DFT results

Within r2SCAN, La6OsInGe [Immm] is found to have a density of 7.07 g/cm³, a cohesive energy of 4.68 eV/atom and a states at Fermi level of 0.85 per eV per atom.